Relaxed structures from a DFT study of these cases:
- As on Ga's site with added H near the interface of Al2O3 on As-terminated In0.5Ga0.5As(001)
- As on Ga's site near the interface of Al2O3 on As-terminated In0.5Ga0.5As(001)

They can include metastable forms and reference structures, such as a clean host or a free molecule. Learned potentials proposed many of the starting structures, and made any amorphous part.

A periodic cell (Al58As57Ga23H4In24O81, charge +1, net moment 1 μB), relaxed in HSE06:
247
Lattice="11.849 0 0 0 11.7451 0 -0.5169 -0.4714 31.2563" pbc="T T T"
As 0.906 0.73 0.22
As 4.159 4.731 0.22
As 7.967 2.083 0.259
As 8.108 7.752 0.268
As 10.645 4.839 0.401
H 5.264 5.756 0.421
As 0.654 6.504 0.509
As 3.444 9.337 0.644
As 9.584 9.7 0.652
In 11.798 2.759 1.555
In 5.777 8.735 1.553
Ga 2.638 11.472 1.595
In 5.711 2.938 1.686
Ga 8.517 0.008 1.754
Ga 2.617 5.73 1.9
Ga 8.994 5.94 1.855
In 11.677 8.617 1.881
As 4.092 1.311 3.005
As 10.081 1.395 3.105
As 7.372 4.418 3.102
As 4.178 7.205 3.177
As 7.234 10.182 3.204
As 1.401 4.127 3.285
As 1.376 10.14 3.292
As 10.125 7.291 3.507
Ga 8.677 2.837 4.566
In 5.637 11.672 4.63
Ga 2.83 2.736 4.663
In 5.702 5.723 4.674
Ga 2.788 8.65 4.663
In 11.574 11.623 4.657
In 11.705 5.65 4.763
Ga 8.634 8.757 4.756
As 1.394 1.308 6.111
As 7.298 1.373 6.066
As 4.154 4.22 6.149
As 10.007 4.24 6.146
As 7.261 7.235 6.147
As 4.102 10.169 6.13
As 1.428 7.199 6.155
As 10.022 10.191 6.19
Ga 8.642 -0.08 7.582
In 5.744 2.786 7.624
In 11.645 2.78 7.577
Ga 2.776 5.72 7.581
Ga 8.652 5.762 7.581
In 5.686 8.71 7.613
In 11.642 8.668 7.598
Ga 2.735 11.611 7.605
As 1.382 4.276 9.033
As 4.126 1.325 9.083
As 10.027 1.341 9.055
As 7.3 4.303 9.08
As 4.11 7.199 9.055
As 10.014 7.219 9.066
As 1.371 10.156 9.077
As 7.288 10.191 9.057
In 11.607 -0.128 10.531
Ga 2.755 2.831 10.495
Ga 8.679 2.821 10.501
In 11.597 5.702 10.493
In 5.684 5.757 10.547
Ga 2.744 8.667 10.502
Ga 8.634 8.712 10.519
In 5.727 -0.118 10.575
As 1.343 1.414 11.948
As 1.319 7.209 11.923
As 7.311 1.413 12.025
As 10.046 4.217 12.007
As 4.091 4.282 12.032
As 7.264 7.238 12.004
As 4.159 10.085 11.986
As 9.986 10.189 12.004
Ga 2.721 -0.127 13.252
Ga 8.627 5.698 13.372
Ga 2.679 5.796 13.403
In 11.538 8.618 13.39
Ga 8.688 -0.023 13.497
In 5.756 2.903 13.526
In -0.201 2.812 13.553
In 5.727 8.674 13.591
As 1.306 10.216 14.647
As 4.194 1.177 14.787
As 9.949 7.11 14.838
As 4.005 7.162 14.942
As 7.42 10.213 14.944
As 1.345 4.364 15.002
As 7.326 4.38 15.038
As 10.121 1.36 15.133
Ga 2.702 8.892 16.134
As 2.768 2.395 16.343
Ga 8.726 8.596 16.392
In 5.653 11.429 16.447
Ga 8.692 2.907 16.501
In 5.618 5.784 16.531
In 11.476 5.761 16.464
In -0.204 11.349 16.451
As 0.702 7.945 17.434
As 6.55 8.034 17.469
As 4.537 3.475 17.629
As 2.099 0.3 17.799
H 8.447 0.322 17.783
As 7.315 1.332 17.813
As 10.623 9.408 17.907
As 3.799 10.24 17.88
As 10.007 4.475 18.254
H 1.129 7.696 18.866
Al 3.053 3.936 19.409
O 9.665 -0.236 19.737
O 1.453 4.639 19.74
O 6.897 5.896 19.82
Al 6.934 7.864 19.84
O 0.071 1.926 19.889
Al -0.119 3.724 19.862
Al 8.649 5.725 19.966
Al 1.632 1.005 20.096
O 6.957 9.652 20.165
Al 7.499 1.748 20.251
O 4.609 0.32 20.378
O 2.816 2.411 20.431
O 8.8 7.493 20.391
Al 10.455 1.056 20.499
O 9.18 2.339 20.525
O 3.869 5.149 20.505
Al 8.393 10.668 20.498
O 6.088 2.776 20.719
Al 4.505 1.93 20.809
Al 5.738 10.85 20.773
Al 5.504 5.774 20.871
O 7.225 0.169 21.031
Al 2.174 5.827 21.021
O 5.47 7.538 21.064
O 1.184 -0.134 21.306
O 2.677 7.501 21.406
O 11.211 3.825 21.594
O 8.781 4.964 21.599
O 0.432 6.367 21.585
Al 9.87 8.235 21.655
O -0.274 8.869 21.844
O 9.173 9.867 21.867
Al 9.37 3.328 22.019
Al 4.173 8.318 22.026
O 4.788 10.03 22.075
O 10.566 0.766 22.273
O 6.259 5.138 22.395
Al 1.121 7.835 22.379
Al 0.669 10.382 22.38
O 4.375 2.687 22.492
Al 6.18 3.341 22.465
O 2.043 4.78 22.499
O 7.807 2.563 22.628
Al 0.231 4.979 22.632
Al 7.948 5.896 22.919
Al 2.767 3.288 22.952
O 9.299 7.167 22.985
O 1.967 9.384 23.024
Al 9.744 10.818 23.238
Al 11.45 1.869 23.342
O 1.281 2.471 23.37
Al 4.809 10.98 23.63
O 5.91 0.765 23.733
O 10.124 3.012 23.677
O 4.134 7.718 23.729
O 11.422 10.71 23.82
O 8.498 0.027 24.015
Al 7.501 1.486 24.005
O 1.268 7.289 24.078
O 3.571 0.521 24.164
O 7.11 7.058 24.229
O 6.123 3.162 24.305
O -0.366 5.164 24.319
O 8.333 4.855 24.386
O 6.156 10.04 24.413
Al 4.679 1.93 24.492
O 9.059 9.444 24.515
Al 8.823 7.718 24.619
Al 2.605 8.563 24.566
O 3.282 3.314 24.697
Al 5.422 7.188 24.801
Al 9.983 4.3 24.909
O 3.785 9.964 24.872
O -0.009 1.374 25.008
Al 7.741 10.466 24.99
Al 6.702 4.627 25.118
Al 1.519 2.359 25.28
O 5.143 5.487 25.292
Al 0.834 6.107 25.327
Al -0.121 -0.309 25.404
Al 3.043 -0.308 25.707
O 7.915 1.666 25.803
Al 3.642 4.636 25.879
O 9.601 6.98 25.947
O 1.373 10.732 25.938
O 2.482 5.887 25.957
Al 5.351 9.845 26.028
O 2.488 1.289 26.32
O 4.976 1.964 26.293
O 0.991 3.655 26.286
O 5.357 8.088 26.332
O 2.241 8.422 26.316
O 10.337 0.037 26.49
O 9.878 3.452 26.452
Al 9.542 1.665 26.611
O 7.144 10.251 26.621
Al 6.59 2.324 26.788
O 6.839 4.086 26.763
O 0.309 6.713 26.908
O 4.441 11.104 26.901
Al 10.596 7.549 27.253
O 11.161 9.249 27.267
Al 1.152 9.542 27.344
O 3.537 3.849 27.492
Al 2.155 6.974 27.49
Al 3.521 2.03 27.578
Al 1.126 3.651 28.018
Al 10.652 10.822 28.002
Al 5.224 7.608 28.066
Al 9.713 3.702 28.316
O 3.853 6.513 28.25
Al 7.722 10.007 28.284
O 9.4 1.927 28.375
O 6.929 2.008 28.445
Al 6.778 4.841 28.362
O 6.607 6.574 28.438
O 8.435 8.452 28.377
O 0.494 11.117 28.375
O 1.882 2.124 28.648
O 11.37 4.094 28.704
O 1.695 5.294 28.719
O 1.798 8.442 28.657
O 9.078 11.108 28.735
Al 4.777 11.211 28.67
O 8.484 4.909 28.762
O 10.358 6.749 28.837
O 4.722 9.147 28.796
O 4.486 1.328 28.925
Al 3.638 4.89 29.01
O 6.573 11.156 29.034
Al 8.459 6.854 29.113
Al 8.025 0.794 29.23
O 5.455 4.088 29.236
O 3.003 11.035 29.202
Al 1.571 0.446 29.368
Al -0.079 5.725 29.366
Al 3.075 9.271 29.594
Al 5.702 2.348 29.719
H 9.482 9.447 30.48

A periodic cell (Al58As57Ga23H4In24O81), relaxed in HSE06:
247
Lattice="11.849 0 0 0 11.7451 0 -0.5169 -0.4714 31.2563" pbc="T T T"
As 0.925 0.752 0.222
As 7.948 2.085 0.235
As 4.155 4.732 0.206
As 8.115 7.76 0.268
As 10.66 4.862 0.398
H 5.259 5.763 0.387
As 0.669 6.527 0.493
As 3.457 9.361 0.643
As 9.592 9.709 0.648
In 11.81 2.781 1.558
In 5.786 8.747 1.559
Ga 2.654 11.495 1.601
Ga 8.523 0.026 1.749
In 5.718 2.963 1.685
Ga 2.628 5.748 1.893
Ga 9.006 5.959 1.861
In 11.691 8.636 1.882
As 4.107 1.333 3.016
As 10.089 1.416 3.104
As 7.383 4.437 3.108
As 4.187 7.22 3.18
As 7.244 10.203 3.206
As 1.411 4.154 3.288
As 1.39 10.162 3.298
As 10.14 7.312 3.511
In 5.656 -0.05 4.645
Ga 8.691 2.86 4.579
Ga 2.842 2.766 4.673
In 5.714 5.747 4.689
Ga 2.804 8.671 4.677
In 11.589 11.653 4.667
In 11.718 5.676 4.78
Ga 8.65 8.785 4.765
As 1.404 1.349 6.121
As 7.316 1.398 6.083
As 4.123 10.191 6.143
As 4.164 4.244 6.166
As 10.02 4.266 6.162
As 1.441 7.224 6.173
As 7.273 7.265 6.156
As 10.036 10.222 6.201
Ga 2.756 -0.095 7.609
Ga 8.666 -0.046 7.612
In 5.759 2.813 7.648
In 11.66 2.817 7.614
Ga 2.782 5.741 7.611
Ga 8.66 5.792 7.602
In 5.71 8.738 7.646
In 11.658 8.704 7.62
As 4.145 1.347 9.105
As 10.043 1.379 9.092
As 1.394 4.304 9.083
As 7.308 4.335 9.102
As 4.121 7.224 9.072
As 10.027 7.251 9.078
As 1.384 10.218 9.075
As 7.314 10.227 9.09
Ga 2.776 2.841 10.545
Ga 8.686 2.863 10.546
In 11.594 5.745 10.538
Ga 2.755 8.725 10.492
In 5.753 -0.082 10.619
In 11.65 -0.067 10.576
In 5.671 5.762 10.584
Ga 8.675 8.754 10.558
As 1.307 7.318 11.903
As 1.373 1.447 12.032
As 7.271 7.265 11.995
As 4.172 10.106 11.999
As 10.048 10.234 12.044
As 7.32 1.461 12.079
As 10.058 4.246 12.056
As 4.073 4.309 12.081
Ga 2.752 -0.135 13.322
Ga 8.617 5.744 13.391
Ga 2.549 5.832 13.383
Ga 8.777 0.054 13.524
In 11.604 8.699 13.491
In -0.112 2.946 13.649
In 5.71 2.896 13.608
In 5.742 8.68 13.595
As 1.405 10.244 14.82
As 4.185 1.141 14.899
As 3.983 7.154 14.885
As 9.912 7.191 14.851
As 7.429 10.277 14.889
As 7.312 4.413 15.073
As 1.449 4.465 15.072
As 10.208 1.404 15.172
Ga 8.742 8.764 16.326
Ga 2.828 8.851 16.283
In 11.513 5.834 16.377
Ga 8.741 2.952 16.496
In 5.419 5.652 16.495
In 5.712 11.46 16.451
As 2.654 2.158 16.554
In -0.063 11.486 16.647
As 6.531 7.893 17.502
As 0.708 7.989 17.49
As 4.503 3.301 17.747
H 8.507 0.349 17.75
As 7.369 1.351 17.779
As 4.647 9.55 17.893
As 10.61 9.463 17.926
As 2.257 0.144 17.974
As 10.029 4.53 18.221
H 1.031 7.665 18.934
Al 3.015 3.899 19.463
O 9.624 -0.254 19.75
O 1.427 4.626 19.749
O 6.897 5.858 19.822
O 0.035 1.92 19.925
Al -0.152 3.715 19.85
Al 6.931 7.815 19.89
Al 8.653 5.684 19.968
Al 1.597 0.991 20.134
Al 7.492 1.716 20.209
O 6.964 9.59 20.174
O 4.547 0.32 20.342
O 8.783 7.458 20.398
Al 10.43 1.031 20.503
O 9.164 2.318 20.518
O 3.853 5.131 20.521
Al 8.354 10.645 20.508
Al 5.652 10.788 20.629
O 2.757 2.45 20.666
O 6.113 2.77 20.704
Al 4.521 1.934 20.764
Al 5.5 5.722 20.874
O 7.149 0.135 20.953
Al 2.154 5.813 21.029
O 5.474 7.485 21.087
O 1.117 -0.126 21.362
O 2.659 7.487 21.406
O 11.178 3.822 21.583
O 8.768 4.933 21.601
O 0.419 6.347 21.595
Al 9.846 8.221 21.661
O -0.299 8.846 21.859
O 9.149 9.852 21.875
Al 9.36 3.297 22.015
Al 4.165 8.289 22.011
O 4.757 10.004 22.021
O 10.504 0.727 22.284
O 6.261 5.101 22.401
Al 1.101 7.812 22.387
Al 0.64 10.356 22.402
O 4.435 2.636 22.496
Al 6.198 3.302 22.458
O 2.031 4.737 22.484
O 7.812 2.519 22.634
Al 0.227 4.942 22.625
Al 2.739 3.172 22.752
Al 7.944 5.865 22.916
O 9.275 7.146 22.985
O 1.937 9.36 23.034
Al 9.731 10.826 23.227
Al 11.434 1.821 23.329
O 1.25 2.429 23.309
Al 4.803 10.953 23.582
O 10.122 2.977 23.67
O 4.119 7.698 23.718
O 5.905 0.724 23.756
O 11.398 10.695 23.837
O 8.475 0.001 24.023
Al 7.484 1.465 24.019
O 3.553 0.493 24.116
O 1.26 7.256 24.083
O 7.095 7.006 24.246
O 6.142 3.129 24.31
O -0.379 5.138 24.308
Al 4.654 1.917 24.44
O 8.337 4.826 24.377
O 6.134 9.982 24.376
O 9.039 9.412 24.519
O 3.242 3.274 24.611
Al 8.807 7.69 24.623
Al 2.593 8.536 24.559
Al 5.399 7.156 24.791
O 3.77 9.946 24.849
Al 9.981 4.265 24.893
O 0 1.367 24.998
Al 7.71 10.427 24.963
Al 6.694 4.619 25.095
Al 1.541 2.368 25.207
O 5.119 5.45 25.259
Al 0.836 6.052 25.321
Al -0.122 -0.308 25.406
Al 3.031 -0.318 25.67
O 7.909 1.65 25.809
Al 3.61 4.587 25.81
O 2.493 5.877 25.944
O 1.366 10.722 25.94
O 9.588 6.957 25.952
Al 5.321 9.822 25.994
O 1.002 3.666 26.233
O 2.475 1.282 26.277
O 4.952 1.961 26.259
O 5.332 8.064 26.318
O 2.235 8.412 26.312
O 9.876 3.432 26.445
O 10.338 0.034 26.491
Al 9.529 1.65 26.612
O 7.11 10.23 26.597
O 6.832 4.086 26.745
Al 6.566 2.324 26.755
O 0.311 6.683 26.899
O 4.424 11.09 26.874
Al 10.604 7.526 27.236
O 11.155 9.229 27.262
Al 1.148 9.531 27.34
Al 3.507 2.016 27.535
O 3.517 3.834 27.452
Al 2.157 6.961 27.473
Al 1.121 3.641 27.972
Al 10.636 10.802 27.992
Al 5.214 7.598 28.055
Al 9.702 3.695 28.302
Al 6.767 4.831 28.345
O 3.843 6.506 28.251
Al 7.695 10.003 28.26
O 9.383 1.922 28.376
O 6.907 2.004 28.416
O 6.597 6.564 28.433
O 8.408 8.451 28.38
O 0.475 11.1 28.38
O 1.862 2.11 28.607
Al 4.759 11.202 28.639
O 11.365 4.084 28.674
O 1.692 5.271 28.701
O 1.792 8.427 28.652
O 9.055 11.103 28.709
O 8.473 4.898 28.756
O 10.35 6.738 28.825
O 4.712 9.139 28.781
O 4.464 1.319 28.895
Al 3.625 4.872 28.975
O 6.553 11.156 29.011
Al 8.449 6.849 29.101
Al 8.003 0.792 29.205
O 5.435 4.077 29.208
O 2.987 11.023 29.179
Al 1.56 0.441 29.347
Al -0.083 5.71 29.35
Al 3.068 9.262 29.584
Al 5.681 2.336 29.69
H 9.49 9.45 30.475

A periodic cell (Al58As57Ga23H4In24O81), relaxed in HSE06:
247
Lattice="11.849 0 0 0 11.7451 0 -0.5169 -0.4714 31.2563" pbc="T T T"
As 0.92 0.749 0.217
As 7.953 2.09 0.24
As 4.155 4.73 0.204
As 8.111 7.756 0.264
As 10.655 4.852 0.393
H 5.26 5.758 0.397
As 0.663 6.518 0.494
As 3.452 9.354 0.639
As 9.587 9.704 0.649
In 11.802 2.772 1.559
In 5.779 8.741 1.56
Ga 2.645 11.486 1.599
In 5.711 2.951 1.685
Ga 8.518 0.019 1.75
Ga 2.622 5.739 1.892
Ga 8.999 5.948 1.853
In 11.682 8.624 1.883
As 4.098 1.323 3.012
As 10.082 1.406 3.104
As 7.375 4.427 3.104
As 4.18 7.211 3.179
As 7.238 10.194 3.205
As 1.404 4.144 3.286
As 1.38 10.152 3.294
As 10.13 7.298 3.508
In 5.643 -0.063 4.642
Ga 8.68 2.847 4.577
Ga 2.831 2.753 4.672
In 5.704 5.733 4.686
Ga 2.791 8.66 4.673
In 11.577 11.637 4.666
In 11.708 5.662 4.779
Ga 8.639 8.768 4.763
As 1.394 1.332 6.117
As 7.303 1.384 6.078
As 4.107 10.179 6.139
As 4.155 4.23 6.161
As 10.009 4.252 6.158
As 1.429 7.212 6.168
As 7.263 7.248 6.154
As 10.025 10.203 6.198
Ga 2.741 -0.11 7.612
Ga 8.648 -0.068 7.604
In 5.747 2.797 7.645
In 11.645 2.796 7.607
Ga 2.772 5.729 7.605
Ga 8.649 5.773 7.602
In 5.69 8.719 7.635
In 11.645 8.685 7.622
As 4.133 1.333 9.103
As 10.026 1.355 9.081
As 1.384 4.286 9.065
As 7.297 4.315 9.101
As 4.11 7.208 9.071
As 10.014 7.229 9.079
As 1.371 10.196 9.078
As 7.292 10.203 9.076
Ga 2.763 2.834 10.537
Ga 8.672 2.834 10.54
In 11.59 5.717 10.53
Ga 2.746 8.707 10.499
Ga 8.641 8.725 10.548
In 5.737 -0.107 10.611
In 11.621 -0.097 10.57
In 5.662 5.747 10.583
As 1.305 7.282 11.9
As 1.352 1.43 12.002
As 10.052 4.216 12.04
As 7.253 7.243 12.008
As 4.165 10.089 12.009
As 9.995 10.214 12.028
As 7.301 1.431 12.072
As 4.06 4.301 12.079
Ga 2.734 -0.13 13.302
Ga 8.61 5.702 13.382
Ga 2.574 5.841 13.41
In 11.542 8.648 13.431
Ga 8.715 0.005 13.541
In -0.125 2.91 13.632
In 5.692 2.876 13.591
In 5.732 8.669 13.625
As 1.346 10.201 14.717
As 9.919 7.135 14.836
As 4.183 1.115 14.892
As 4.007 7.135 14.943
As 1.45 4.421 15.047
As 7.319 4.352 15.049
As 7.44 10.21 14.959
As 10.191 1.371 15.161
Ga 2.725 8.832 16.205
In 11.497 5.756 16.369
Ga 8.72 8.591 16.404
As 2.693 2.205 16.503
Ga 8.722 2.898 16.503
In 5.656 11.344 16.497
In -0.137 11.35 16.537
In 5.584 5.707 16.552
As 0.677 7.92 17.453
As 6.548 7.971 17.463
As 4.527 3.334 17.728
H 8.479 0.302 17.762
As 7.336 1.3 17.788
As 10.611 9.395 17.925
As 2.197 0.161 17.952
As 3.897 10.087 17.99
As 10.02 4.492 18.224
H 1.084 7.634 18.884
Al 3.032 3.925 19.438
O 9.649 -0.254 19.739
O 1.437 4.634 19.741
Al -0.132 3.706 19.84
O 6.894 5.878 19.824
Al 6.926 7.847 19.83
O 0.075 1.902 19.898
Al 8.649 5.711 19.947
Al 1.64 0.987 20.169
Al 7.512 1.726 20.209
O 6.942 9.635 20.152
O 4.585 0.345 20.377
O 8.791 7.478 20.392
Al 10.452 1.032 20.492
O 9.187 2.319 20.516
O 3.86 5.146 20.516
Al 8.371 10.652 20.492
O 2.774 2.447 20.601
Al 4.537 1.973 20.743
O 6.138 2.788 20.701
Al 5.7 10.84 20.715
Al 5.503 5.758 20.873
O 7.198 0.157 21
Al 2.162 5.825 21.021
O 5.468 7.52 21.067
O 1.161 -0.122 21.39
O 2.664 7.498 21.407
O 11.203 3.811 21.576
O 8.786 4.948 21.585
O 0.424 6.355 21.591
Al 9.855 8.229 21.652
O -0.289 8.857 21.861
O 9.154 9.859 21.867
Al 9.374 3.312 22.005
Al 4.168 8.31 22.011
O 4.77 10.026 22.048
O 10.537 0.73 22.273
O 6.27 5.126 22.398
Al 1.109 7.819 22.387
Al 0.65 10.361 22.414
O 4.435 2.671 22.479
Al 6.209 3.326 22.453
O 2.041 4.756 22.483
O 7.825 2.545 22.634
Al 0.235 4.949 22.618
Al 2.761 3.214 22.801
Al 7.958 5.878 22.902
O 9.287 7.158 22.982
O 1.95 9.366 23.039
Al 9.736 10.827 23.223
Al 11.452 1.835 23.321
O 1.271 2.447 23.317
Al 4.807 10.973 23.604
O 5.915 0.746 23.749
O 10.136 2.987 23.661
O 4.13 7.713 23.718
O 11.402 10.696 23.842
O 8.49 0.015 24.021
Al 7.499 1.479 24.01
O 3.565 0.515 24.132
O 1.268 7.265 24.083
O 7.105 7.019 24.246
O 6.145 3.151 24.304
O -0.369 5.146 24.304
Al 4.673 1.933 24.449
O 8.349 4.839 24.369
O 6.144 10.009 24.39
O 9.043 9.425 24.514
O 3.261 3.294 24.625
Al 8.815 7.701 24.619
Al 2.603 8.546 24.562
Al 5.411 7.174 24.791
Al 9.99 4.273 24.887
O 3.777 9.961 24.858
O 0.011 1.373 24.989
Al 7.725 10.446 24.971
Al 6.707 4.639 25.09
Al 1.545 2.374 25.218
O 5.13 5.469 25.265
Al 0.842 6.064 25.32
Al -0.117 -0.3 25.406
Al 3.039 -0.304 25.681
O 7.916 1.663 25.804
Al 3.627 4.607 25.823
O 2.497 5.887 25.946
O 1.374 10.735 25.94
O 9.595 6.974 25.951
Al 5.334 9.838 26.006
O 1.007 3.673 26.238
O 2.484 1.296 26.287
O 4.964 1.977 26.265
O 5.343 8.08 26.32
O 2.241 8.423 26.313
O 9.885 3.443 26.441
O 10.346 0.047 26.492
Al 9.536 1.662 26.611
O 7.125 10.246 26.605
O 6.843 4.101 26.74
Al 6.579 2.34 26.757
O 0.317 6.696 26.898
O 4.434 11.107 26.881
Al 10.61 7.54 27.236
O 11.162 9.243 27.262
Al 1.154 9.543 27.34
Al 3.518 2.03 27.544
O 3.526 3.847 27.459
Al 2.162 6.972 27.475
Al 1.13 3.653 27.977
Al 10.646 10.816 27.995
Al 5.222 7.61 28.056
O 3.851 6.518 28.25
Al 9.711 3.707 28.301
Al 6.776 4.844 28.342
Al 7.707 10.015 28.268
O 9.392 1.935 28.374
O 6.918 2.018 28.418
O 6.606 6.577 28.428
O 8.418 8.463 28.385
O 0.486 11.112 28.378
O 1.872 2.123 28.615
Al 4.769 11.216 28.647
O -0.475 4.097 28.674
O 1.699 5.287 28.702
O 1.798 8.44 28.652
O 9.066 11.116 28.715
O 8.482 4.911 28.751
O 10.358 6.751 28.825
O 4.72 9.151 28.782
O 4.475 1.333 28.901
Al 3.635 4.886 28.981
O 6.563 11.168 29.017
Al 8.457 6.859 29.102
Al 8.013 0.805 29.209
O 5.446 4.092 29.209
O 2.998 11.036 29.187
Al -0.076 5.723 29.348
Al 1.568 0.452 29.352
Al 3.075 9.273 29.585
Al 5.693 2.352 29.694
H 9.487 9.447 30.477

A periodic cell (Al58As57Ga23H4In24O81, charge -1, net moment 1 μB), relaxed in HSE06:
247
Lattice="11.849 0 0 0 11.7451 0 -0.5169 -0.4714 31.2563" pbc="T T T"
As 0.938 0.766 0.222
As 7.944 2.097 0.221
As 4.159 4.735 0.195
As 8.121 7.763 0.265
As 10.664 4.862 0.39
H 5.261 5.767 0.372
As 0.673 6.528 0.479
As 3.468 9.37 0.64
As 9.599 9.714 0.644
In 11.815 2.787 1.563
In 5.795 8.748 1.561
Ga 2.663 11.502 1.602
Ga 8.527 0.032 1.742
In 5.724 2.97 1.68
Ga 2.633 5.75 1.885
Ga 9.014 5.96 1.857
In 11.7 8.636 1.877
As 4.119 1.338 3.016
As 10.093 1.417 3.103
As 7.39 4.441 3.108
As 4.194 7.22 3.178
As 7.254 10.207 3.204
As 1.42 4.16 3.288
As 1.396 10.165 3.296
As 10.149 7.313 3.508
In 5.666 -0.047 4.65
Ga 8.697 2.861 4.584
Ga 2.851 2.768 4.677
In 5.721 5.749 4.695
Ga 2.812 8.674 4.679
In 11.596 11.654 4.672
In 11.727 5.679 4.786
Ga 8.66 8.785 4.768
As 1.416 1.348 6.124
As 7.325 1.399 6.088
As 4.133 10.19 6.145
As 4.176 4.242 6.171
As 10.03 4.265 6.163
As 1.452 7.226 6.175
As 7.284 7.266 6.16
As 10.046 10.219 6.205
Ga 2.769 -0.096 7.622
Ga 8.675 -0.05 7.622
In 11.671 2.816 7.623
Ga 2.792 5.742 7.62
Ga 8.671 5.79 7.611
In 11.67 8.702 7.634
In 5.769 2.809 7.663
In 5.72 8.739 7.657
As 4.158 1.34 9.118
As 10.057 1.374 9.096
As 1.403 4.306 9.087
As 7.324 4.332 9.109
As 4.133 7.223 9.079
As 10.04 7.245 9.088
As 1.398 10.212 9.084
As 7.326 10.224 9.099
Ga 2.772 8.724 10.515
In 5.769 -0.09 10.647
In 11.662 -0.072 10.59
Ga 2.785 2.843 10.558
Ga 8.705 2.86 10.562
In 11.609 5.743 10.564
In 5.683 5.758 10.597
Ga 8.686 8.748 10.575
As 1.329 7.31 11.928
As 1.392 1.433 12.031
As 7.283 7.258 12.009
As 4.182 10.103 12.023
As 7.341 1.46 12.086
As 10.079 4.237 12.076
As 4.1 4.295 12.084
As 10.064 10.223 12.056
Ga 2.825 -0.082 13.371
Ga 8.624 5.732 13.413
Ga 2.571 5.803 13.4
Ga 8.782 0.04 13.537
In -0.223 8.7 13.52
In 5.677 2.82 13.644
In 5.75 8.668 13.621
In -0.08 2.921 13.667
As 1.439 10.254 14.821
As 4.003 7.119 14.917
As 9.917 7.191 14.863
As 7.406 10.298 14.908
As 4.008 1.319 15
As 1.484 4.429 15.098
As 7.31 4.377 15.07
As 10.226 1.388 15.182
Ga 2.837 8.842 16.288
Ga 8.741 8.78 16.334
In 5.604 -0.203 16.369
In 11.525 5.809 16.372
Ga 8.743 2.931 16.505
In 5.473 5.637 16.549
In -0.025 11.48 16.663
As 2.433 2.392 17.1
As 6.535 7.925 17.502
As 0.711 7.974 17.484
H 8.496 0.277 17.699
As 7.375 1.299 17.751
As 4.649 3.241 17.902
As 10.622 9.459 17.927
As 4.65 9.593 17.874
As 2.258 0.123 18.064
As 10.021 4.521 18.215
H 1.035 7.648 18.928
Al 2.937 3.881 19.404
O 9.615 -0.271 19.752
Al -0.145 3.702 19.829
O 1.395 4.675 19.771
O 6.884 5.875 19.82
O 0.017 1.903 19.949
Al 6.913 7.824 19.893
Al 8.642 5.69 19.957
Al 1.581 0.988 20.192
Al 7.504 1.705 20.174
O 6.94 9.599 20.184
O 4.57 0.391 20.332
O 8.774 7.464 20.4
Al 10.415 1.016 20.506
O 9.163 2.307 20.516
O 3.818 5.142 20.511
Al 8.339 10.64 20.514
Al 4.542 2.043 20.628
Al 5.637 10.828 20.617
O 2.708 2.468 20.728
O 6.186 2.801 20.692
Al 5.472 5.719 20.859
O 7.153 0.143 20.959
Al 2.152 5.824 21.034
O 5.456 7.488 21.085
O 2.642 7.506 21.414
O 1.099 -0.088 21.458
O 11.173 3.823 21.566
O 8.768 4.934 21.586
O 0.403 6.36 21.617
Al 9.837 8.223 21.664
O -0.312 8.854 21.876
O 9.133 9.851 21.885
Al 9.363 3.299 22.003
Al 4.154 8.305 22.002
O 4.734 10.03 22.004
O 10.478 0.708 22.292
O 4.461 2.671 22.448
Al 6.212 3.306 22.442
O 6.262 5.113 22.394
Al 1.089 7.813 22.403
Al 0.621 10.355 22.437
O 2.028 4.745 22.489
Al 2.734 3.152 22.638
Al 0.227 4.932 22.614
O 7.828 2.535 22.657
Al 7.942 5.861 22.898
O 9.258 7.149 22.986
O 1.921 9.363 23.054
Al 9.721 10.842 23.222
Al 11.445 1.812 23.304
O 1.249 2.447 23.283
Al 4.792 10.975 23.566
O 10.138 2.971 23.656
O 4.113 7.716 23.715
O 5.9 0.735 23.76
O 11.374 10.687 23.863
O 8.463 0 24.032
Al 7.48 1.47 24.017
O 3.544 0.512 24.102
O 1.257 7.26 24.101
O 6.14 3.145 24.307
O -0.383 5.141 24.301
O 7.085 6.986 24.267
Al 4.646 1.945 24.408
O 8.347 4.829 24.364
O 6.117 9.987 24.362
O 9.018 9.403 24.528
O 3.242 3.276 24.586
Al 8.794 7.682 24.627
Al 2.588 8.542 24.562
Al 5.385 7.162 24.787
O 3.758 9.964 24.843
Al 9.984 4.257 24.872
O 0.018 1.375 24.977
Al 7.693 10.422 24.953
Al 6.693 4.649 25.069
Al 1.56 2.392 25.164
O 5.106 5.458 25.252
Al 0.84 6.032 25.32
Al -0.12 -0.289 25.407
Al 3.024 -0.296 25.656
O 7.909 1.663 25.806
Al 3.603 4.586 25.782
O 2.502 5.891 25.946
O 1.364 10.738 25.947
O 9.58 6.965 25.962
Al 5.302 9.835 25.98
O 4.945 1.978 26.245
O 1.013 3.692 26.203
O 2.467 1.302 26.264
O 5.319 8.077 26.312
O 2.238 8.429 26.318
O 9.881 3.439 26.434
O 10.346 0.058 26.494
Al 9.524 1.663 26.606
O 7.09 10.24 26.59
Al 6.56 2.352 26.729
O 6.835 4.113 26.725
O 0.316 6.683 26.901
O 4.413 11.107 26.867
Al 10.614 7.534 27.226
O 11.156 9.239 27.262
Al 1.149 9.546 27.341
O 3.51 3.845 27.44
Al 3.509 2.028 27.513
Al 2.163 6.975 27.464
Al 1.128 3.654 27.947
Al 5.214 7.614 28.048
Al 10.633 10.814 27.987
Al 7.683 10.022 28.25
Al 9.704 3.712 28.285
Al 6.769 4.847 28.326
O 3.844 6.524 28.254
O 9.378 1.942 28.371
O 6.9 2.027 28.395
O 6.598 6.58 28.424
O 8.393 8.474 28.392
O 0.469 11.109 28.387
O 1.855 2.122 28.594
Al 4.754 11.221 28.628
O 11.369 4.101 28.651
O 8.474 4.914 28.744
O 1.698 5.278 28.694
O 1.79 8.439 28.655
O 9.047 11.121 28.696
O 10.35 6.756 28.82
O 4.713 9.155 28.777
O 4.457 1.337 28.885
Al 3.625 4.883 28.959
O 6.547 11.181 29.002
Al 8.447 6.864 29.089
Al 7.996 0.814 29.186
O 5.434 4.097 29.192
O 2.985 11.036 29.178
Al 1.559 0.457 29.338
Al -0.075 5.726 29.325
Al 3.071 9.275 29.58
Al 5.678 2.355 29.67
H 9.493 9.454 30.469
